Computed values

compound & space group & method & density of states within about 0.2 eV of the Fermi level [states/eV per atom] \\
\hline
IrPt7 & Cmmm & RPBE & 1.662 \\